We ran WC on V6AlSb (Pm-3, cubic) (remark: doubtful: it includes the strain energy of another functional's geometry) and found that its E_f is -0.18 eV/atom.

When GeSi2N4 (Pm, monoclinic) (-3% uniaxial strain along [010]) is calculated with PBEsol (remark: doubtful), the energy difference ΔE with respect to the unstrained lattice is 14.97 meV atom⁻¹.

We ran PBE on zinc metasilicate (C2/m, monoclinic) and found that its G_VRH is 59.74 GPa, its Young's modulus (Voigt–Reuss–Hill average) is 159.9 GPa, its VRH Poisson's ratio is 0.338, its isotropic aggregate V_P is 7.144 km/s and its isotropic aggregate V_S is 3.531 km/s.

When geikielite (MgTiO3) (R-3) (+1% biaxial strain in the (0001) plane) is calculated with rigid-ion Morse (force field), the energy difference ΔE with respect to the unstrained lattice is 2.633 meV atom⁻¹ and the half-trace of the in-plane stress tensor (compression negative) is 3.907 GPa.